Calculated properties

At the DFT-PBEsol level, intermetallic PdPb₄ [Ccce] (-1% strain applied along the [010] axis) shows a uniaxial stress, positive in tension of -0.273 GPa.